At the r2SCAN+rVV10 level, neutral antisite Sn on the Cu sublattice in CuAlSnSe4 (copper aluminum tin selenide) in Imma (28-site supercell) shows a calculated gap between filled and empty levels of 0.000 eV. At the r²SCAN level, Mn2FeRuNi2Ga2 in P-4m2 shows a calculated band gap of 0.00 eV. According to PBEsol, Cu substituting for Ni (site 3 of 3) in NbNi7 intermetallic in P-6m2 (1 out of 21) has a substitution energy of 0.26 eV. At the vdW-DF3-opt2 level, Ti2CN in P3m1 shows a density of states within about 0.4 eV of the Fermi level of 0.317 states/eV per atom. At the LDA level, S substituting for Te (site 1 of 2) in SnTe2 in P63mc (1 in 16) (remark: doubtful: it includes the strain energy of another functional's geometry) shows a substitution energy of -0.31 eV. According to PBEsol+DMFT, the (110) facet of CoPt3 intermetallic in P4/mmm (7.7 Å slab) has a largest lasting moment of a d shell in the paramagnet of 1.820 μB and a largest instantaneous moment of a d shell of 1.994 μB. At the r2SCAN+SOC level, a neutral Y vacancy in YRhPtSi2 in P4/nmm (40-atom cell, from the pure elements) shows a formation energy of 4.41 eV. At the r²SCAN level, a 2D form of Ti2ZrMoSe8 (titanium zirconium molybdenum selenide) shows a work function of 5.59 eV. At the r²SCAN level, the (11-20) surface of Y4SnC2Bi in P-6m2 (3.6 Å film) (remark: doubtful) shows a density of states within about 0.2 eV of the Fermi level of 0.087 states/eV per atom. At the HSE06 level, the (010) surface of Ag3GaAl2 in Pmmn (17.5 Å film) (remark: doubtful: it includes the strain energy of another functional's geometry) shows a surface energy of 0.94 J/m². At the r²SCAN level, the (100) facet of PdNiAu6 intermetallic in I4/mmm (4.0 Å slab) (remark: doubtful) shows a spin polarisation near the Fermi level of -48.09 %. At the HSE06 level, Sc4TiN4 (scandium titanium nitride) in I4/m shows a calculated band gap of 0.00 eV. At the r²SCAN level, PbS2 (lead sulfide) in Pa-3 shows a density of 5.428 g/cm³, a mean distance to the nearest neighbour of 2.377 Å, a lattice constant a of 6.924 Å and a mean distance from S to its 3 nearest neighbours of 2.682 Å. At the MS1 level, Y substituting for In in φ-AgIn2 in I4/mcm (1 in 16) (remark: doubtful: it includes the strain energy of another functional's geometry) shows a substitution energy of -1.41 eV. According to HSE06+D3(BJ), a 2D form of SnTeS4 in Pmn21 (4L) has a calculated smallest direct gap of 1.569 eV and a hole mass (harmonic mean over directions) of 0.525 m_e. According to LDA, the Zr2TiGeO8 (100) surface in Imm2 (9.9 Å slab) has an ionization energy of 7.22 eV. At the HSE06 level, a neutral Zn-on-Hg antisite in HgZn2SSe2 in Cm (36-atom cell) shows a mean outward shift of the defect site's first shell of neighbours of -0.159 Å and a largest shift of a host atom of 0.174 Å. At the MACE-MPA-0 (machine-learned potential) level, Mn3Cr5Co intermetallic in Imm2 shows a shear modulus (Hill average) of 91.13 GPa, a Young's modulus (Hill average) of 218.6 GPa, a highest zone-centre vibration of the computed cell of 246.8 cm⁻¹, a Poisson's ratio (Hill average) of 0.199, a longitudinal speed of sound in a polycrystal of 5.623 km/s and a transverse speed of sound in a polycrystal of 3.446 km/s. According to HSE06, neutral antisite Y on the Mg sublattice in MgY3Pd4 intermetallic in P4/mmm (32-site supercell) has a density of states within about 0.4 eV of the Fermi level of 0.440 states/eV per atom. At the r²SCAN level, La2AgIr3Ge4 (lanthanum silver iridium germanide) in C222 shows a lattice constant a of 6.172 Å, a lattice constant b of 6.190 Å and a lattice constant c of 10.10 Å. According to AM05, Fe substituting for S in InS (indium sulfide) in Pnnm (1 out of 16) (remark: doubtful: it includes the strain energy of another functional's geometry) has a substitution energy of 4.38 eV. At the MACE-MPA-0 (machine-learned potential) level, the Ti2CSb (10-10) surface in P63/mmc (13.9 Å slab) shows a surface energy of 1.91 J/m². At the PBEsol level, In substituting for Sr in SrAl4O7 (strontium aluminum oxide) in C2/c (1 out of 4) shows a net spin moment of the cell of 0.999 μB and a largest spin moment on one atom of 0.285 μB. According to r²SCAN, the (110) facet of Cs2TaBr6 (cesium tantalum bromide) in Fm-3m (15.1 Å slab) has a mean distance to the nearest neighbour of 2.833 Å, a distance between the film's outermost nuclei of 15.04 Å and a shortest distance between two atoms of 2.539 Å.